First-principles data

Mn2SiTa (#225), neutral Si monovacancy, relative to the pure elements, supercell of 32 atoms by r2SCAN meta-GGA -> defect formation enthalpy ΔHf 4.4 eV
Ge2Lu2O7 (#12), neutral Lu monovacancy, relative to the pure elements, supercell of 33 atoms by BLYP (remark: doubtful: it includes the strain energy of another functional's geometry) -> defect formation enthalpy ΔHf 14.4 eV
MgZnSn3O8 (Cm), neutral Sn vacancy (site 1 of 2), 26-atom cell, from the pure elements by DFT (PBEsol) -> defect formation enthalpy ΔHf 10.3 eV
O6OsSr2Ti (#225), neutral Sr monovacancy, relative to the pure elements, supercell of 40 atoms by r2SCAN meta-GGA (remark: doubtful) -> defect formation enthalpy ΔHf 5.5 eV
Ag5Au3PdSn3 (#156), neutral Pd monovacancy, relative to the pure elements, supercell of 48 atoms by r2SCAN meta-GGA -> defect formation enthalpy ΔHf 1.0 eV
Al2CuPt2Ru (#115), neutral Ru monovacancy, relative to the pure elements, supercell of 24 atoms by HSE06 hybrid DFT (remark: doubtful: it includes the strain energy of another functional's geometry) -> defect formation enthalpy ΔHf 0.0 eV
FeLa2O6Sn (#148), neutral Fe antisite on the La site, relative to the pure elements, supercell of 40 atoms by SOGGA11 (remark: not the ground state; doubtful: it includes the strain energy of another functional's geometry) -> defect formation enthalpy ΔHf 5.6 eV
Ga2RaSe6Si (#1), neutral Ga monovacancy (site 1 of 2), relative to the pure elements, supercell of 30 atoms by DFT (PBEsol) -> defect formation enthalpy ΔHf 3.1 eV
Mg2Ag5Cu (Pbam), neutral Mg vacancy, 32-atom cell, from the pure elements by r2SCAN meta-GGA -> defect formation enthalpy ΔHf 1.3 eV
AsLaNiRhSn (#129), neutral B at an interstitial site, relative to the pure elements, supercell of 30 atoms by DFT (PBEsol) -> defect formation enthalpy ΔHf 1.3 eV
MgZnSiO4 (Pmc21), neutral Si vacancy, 28-atom cell, from the pure elements by r2SCAN meta-GGA -> defect formation enthalpy ΔHf 13.7 eV
Pd2SbTe3 (P-3), neutral Te interstitial, 36-atom cell, from the pure elements by DFT (PBEsol) (remark: doubtful) -> defect formation enthalpy ΔHf 1.7 eV
As3Cs2 (#69), neutral F at an interstitial site, supercell size: 30 atoms, chemical potential limit: Cs-rich by MS1 (remark: doubtful: it includes the strain energy of another functional's geometry) -> defect formation enthalpy ΔHf -3.1 eV
Sc8Ta (#139), neutral H at an interstitial site, supercell size: 27 atoms, chemical potential limit: Ta-rich by SCAN+rVV10 (remark: doubtful: it includes the strain energy of another functional's geometry) -> defect formation enthalpy ΔHf -0.9 eV
Pt5Cu3 (R-3m), neutral Cu vacancy, 32-atom cell, Cu-rich by DFT (PBEsol) (remark: doubtful) -> defect formation enthalpy ΔHf 1.4 eV
SrPdAg4 (F-43m), neutral O interstitial, 24-atom cell, from the pure elements by DFT (PBEsol) -> defect formation enthalpy ΔHf -1.5 eV
HfCu2Al (P63/mmc), neutral Cu interstitial, 32-atom cell, from the pure elements by TM (remark: doubtful: it includes the strain energy of another functional's geometry) -> defect formation enthalpy ΔHf 0.0 eV
Ag2BaMg6 (#123), neutral Ag monovacancy, relative to the pure elements, supercell of 36 atoms by r2SCAN meta-GGA -> defect formation enthalpy ΔHf 0.9 eV
SbSn3Y2 (#141), neutral Ne at an interstitial site, relative to the pure elements, supercell of 24 atoms by PET-OMAD-S (machine-learned potential) -> defect formation enthalpy ΔHf 3.5 eV
FeMo3V4 (#123), neutral vanadium monovacancy (8-fold site), relative to the pure elements, supercell of 32 atoms by SevenNet-0 (machine-learned potential) -> defect formation enthalpy ΔHf 2.5 eV
Al3N4Sc (#38), neutral O at an interstitial site, relative to the pure elements, supercell of 64 atoms by SevenNet-0 (machine-learned potential) -> defect formation enthalpy ΔHf 0.8 eV
Cl6InNa3 (#163), neutral Na monovacancy (site 2 of 2), relative to the pure elements, supercell of 40 atoms by DFT-LDA (remark: doubtful: it includes the strain energy of another functional's geometry) -> defect formation enthalpy ΔHf 5.1 eV
Ca3HfPd4 (#123), neutral C at an interstitial site, relative to the pure elements, supercell of 32 atoms by OFR2 (remark: doubtful: it includes the strain energy of another functional's geometry) -> defect formation enthalpy ΔHf 0.0 eV
BiInSb2Te6 (#1), neutral Te monovacancy (site 6 of 6), relative to the pure elements, supercell of 30 atoms by r2SCAN+D4 (remark: doubtful: it includes the strain energy of another functional's geometry) -> defect formation enthalpy ΔHf 1.8 eV